Calculated properties

Formula; Symmetry; Method; Remark; Result
tetragonal HfNb2N; P4/nmm; DFT-r2SCAN; -; cell volume per atom 15 Å3/atom
trigonal Li3F2Cl; P-3m1; WC; without LO-TO splitting; highest-frequency Γ mode without LO–TO splitting 521 cm^-1